{"compound": "MgTi3Se6", "space_group": "P21/m", "method": "r2SCAN+rVV10", "states at the Fermi level [per eV per atom]": 0.23}
{"compound": "SrMnB2O5", "space_group": "Pbca", "method": "r2SCAN+U shifted to the HSE06 gap", "refractive index at 589 nm (along a)": 1.74, "refractive index at 589 nm (along b)": 1.75, "refractive index at 589 nm (along c)": 1.71}